Calculated properties

With PET-OMAD-S (machine-learned potential), we obtain for In$_{3}$Ni$_{2}$ [P-3m1] ((11-20)-plane biaxial strain: +2%, cell clamped out of plane) (remark: without LO-TO splitting) a highest phonon wavenumber at q = 0 (without LO–TO splitting) of 191 cm-1.

With DFT-PBEsol, we obtain for AlTaO4 [I41/a] (remark: without LO-TO splitting) a highest phonon wavenumber at q = 0 (without LO–TO splitting) of 817 cm-1.

Calculations on Mo5Ru3 [P4/mmm] with MACE-MPA-0 (machine-learned potential) (remark: without LO-TO splitting) yield a highest phonon wavenumber at q = 0 (without LO–TO splitting) of 184 cm-1.

With HSE12s, we obtain for GaCuRhMg [F-43m] (remark: without LO-TO splitting) a highest phonon wavenumber at q = 0 (without LO–TO splitting) of 300 cm-1.

With DFT-PBEsol, we obtain for GaSnAgF$_{6}$ [P312] (remark: without LO-TO splitting) a highest phonon wavenumber at q = 0 (without LO–TO splitting) of 489 cm-1.

With DFT-r2SCAN, we obtain for Sc$_{2}$PbGeO$_{6}$ [R3] (remark: without LO-TO splitting) a highest phonon wavenumber at q = 0 (without LO–TO splitting) of 688 cm-1.

With vdW-DF3-opt1, we obtain for HfSeH$_{2}$ [R3m] (remark: without LO-TO splitting) a highest phonon wavenumber at q = 0 (without LO–TO splitting) of 1414 cm-1.

Calculations on ZrBi$_{2}$SrO$_{6}$ [R3] (at 4 GPa) with DFT-PBEsol (remark: without LO-TO splitting) yield a highest phonon wavenumber at q = 0 (without LO–TO splitting) of 623 cm-1.

Calculations on CaInGeH [P3m1] with DFT-r2SCAN (remark: without LO-TO splitting) yield a highest phonon wavenumber at q = 0 (without LO–TO splitting) of 1178 cm-1.

With DFT-PBEsol, we obtain for B19 MoRh [Pmma] (remark: without LO-TO splitting) a highest phonon wavenumber at q = 0 (without LO–TO splitting) of 224 cm-1.

Calculations on Na2Ga2TeSe3 [C2] with DFT-r2SCAN (remark: without LO-TO splitting) yield a highest phonon wavenumber at q = 0 (without LO–TO splitting) of 249 cm-1.

Calculations on Cs2BeO2 [I4/mmm] with DFT-PBEsol (remark: without LO-TO splitting) yield a highest phonon wavenumber at q = 0 (without LO–TO splitting) of 1406 cm-1.

Calculations on Ir$_{3}$SrB$_{2}$ [P6/mmm] with PET-OMat-S (machine-learned potential) (remark: without LO-TO splitting) yield a highest phonon wavenumber at q = 0 (without LO–TO splitting) of 638 cm-1.

Calculations on ScAgSe$_{2}$ [I-42d] with DFT-r2SCAN (remark: without LO-TO splitting) yield a highest phonon wavenumber at q = 0 (without LO–TO splitting) of 281 cm-1.

With DFT-PBEsol, we obtain for AlLa$_{2}$SrN [P4/mmm] (remark: without LO-TO splitting) a highest phonon wavenumber at q = 0 (without LO–TO splitting) of 289 cm-1.

Calculations on AlIr$_{2}$ZrY [I-4m2] ([001] axis strained by +2.4%, remaining dimensions unchanged) with DFT-r2SCAN (remark: without LO-TO splitting) yield a highest phonon wavenumber at q = 0 (without LO–TO splitting) of 331 cm-1.

With vdW-DF-C09, we obtain for LiZn2GaAl [I-4m2] (remark: without LO-TO splitting) a highest phonon wavenumber at q = 0 (without LO–TO splitting) of 290 cm-1.

With vdW-DF, we obtain for aluminum sulfide [C2/m] ((001) in-plane biaxial strain of -3%) (remark: without LO-TO splitting) a highest phonon wavenumber at q = 0 (without LO–TO splitting) of 545 cm-1.

Calculations on In$_{2}$TeS$_{4}$ [C2/m] with PET-MAD-S 1.6+D3(BJ) (machine-learned potential) (remark: without LO-TO splitting) yield a highest phonon wavenumber at q = 0 (without LO–TO splitting) of 361 cm-1.

Calculations on Hg$_{2}$CdS$_{3}$ [Cc] with PET-OMat-S (machine-learned potential) (remark: without LO-TO splitting) yield a highest phonon wavenumber at q = 0 (without LO–TO splitting) of 274 cm-1.

Calculations on Ni$_{2}$PdIrSi$_{2}$ [P4mm] with DFT-HSE06 (remark: without LO-TO splitting) yield a highest phonon wavenumber at q = 0 (without LO–TO splitting) of 448 cm-1.

With DFT-r2SCAN, we obtain for Hg$_{4}$BeS$_{3}$Te$_{2}$ [R3m] (remark: without LO-TO splitting) a highest phonon wavenumber at q = 0 (without LO–TO splitting) of 455 cm-1.

Calculations on Ca4AsSbO [I4mm] (+1.6% biaxial strain in the (100) plane) with DFT-HSE06 (remark: without LO-TO splitting) yield a highest phonon wavenumber at q = 0 (without LO–TO splitting) of 382 cm-1.

Calculations on AlInSc$_{2}$N$_{4}$ [Pm] (-2% uniaxial deformation along [010]) with DFT-r2SCAN (remark: without LO-TO splitting) yield a highest phonon wavenumber at q = 0 (without LO–TO splitting) of 684 cm-1.

Calculations on InAlCd$_{4}$Sr$_{2}$Si$_{2}$ [C2] (at 0.5 GPa) with PET-OMAD-S (machine-learned potential) (remark: without LO-TO splitting) yield a highest phonon wavenumber at q = 0 (without LO–TO splitting) of 323 cm-1.

Calculations on InCuSc$_{2}$ [P4/mmm] (at 1 GPa) with DFT-r2SCAN (remark: doubtful; without LO-TO splitting) yield a highest phonon wavenumber at q = 0 (without LO–TO splitting) of 240 cm-1.

Calculations on Ba$_{2}$SiGeO$_{6}$ [P2$_{1}$] with DFT-PBEsol (remark: without LO-TO splitting) yield a highest phonon wavenumber at q = 0 (without LO–TO splitting) of 984 cm-1.

With DFT-PBEsol, we obtain for Sn$_{3}$GeSi [R3m] ([1-100]–[0001] shear strain: +5.4%) (remark: without LO-TO splitting) a highest phonon wavenumber at q = 0 (without LO–TO splitting) of 352 cm-1.

With DFT-PBEsol, we obtain for ZnAgIn$_{2}$Ba [I4mm] (remark: without LO-TO splitting) a highest phonon wavenumber at q = 0 (without LO–TO splitting) of 156 cm-1.

Calculations on MgPtH4 [Immm] with DFT-PBEsol (remark: without LO-TO splitting) yield a highest phonon wavenumber at q = 0 (without LO–TO splitting) of 2089 cm-1.

With DFT-r2SCAN, we obtain for SnAuAs [P3m1] (remark: without LO-TO splitting) a highest phonon wavenumber at q = 0 (without LO–TO splitting) of 127 cm-1.

With MACE-MPA-0 (machine-learned potential), we obtain for Y$_{4}$PAsBiSb [P2/m] (remark: without LO-TO splitting) a highest phonon wavenumber at q = 0 (without LO–TO splitting) of 238 cm-1.